Simulation summary

Formula & System & Functional & Remark & ETS − EIS, with the adsorbed reactant as initial state [eV] \\
\hline
conversion of RuO(Me-amd) adsorbed on Ru(0001) into surface-bound Ru(Me-amd) and one oxygen adatom & Me-amd: N,N'-dimethylacetamidinate & rev-vdW-DF2 & this method missed its lab check & 0.54 \\
decomposition of adsorbed Mo(CH2CHCH2)(CO)2 to adsorbed Mo(CO)2 and adsorbed CH2CHCH2 on the Mo(110) surface & - & RPBE//rev-vdW-DF2 & the barrier may be too low, as DFT didn't follow the whole path & 0.82 \\
the reaction CH2CH2I* → CH2CHI* + H* on Ir(111) & - & optB88-vdW//rev-vdW-DF2 & the same calculation in rev-vdW-DF2 missed its lab check & 1.27 \\
the reaction Rh(C2H4)2(Cp)* → Rh(cyclo[CCHCHCHCH])(C2H4)2* + H* on Rh(111) precovered with 5.7 NH per nm² & 1.57 nm² cell & r2SCAN+rVV10//rev-vdW-DF2 & the same calculation in rev-vdW-DF2 missed its lab check on clean surfaces' barriers; the slab's lower magnetic state isn't used & 0.70 \\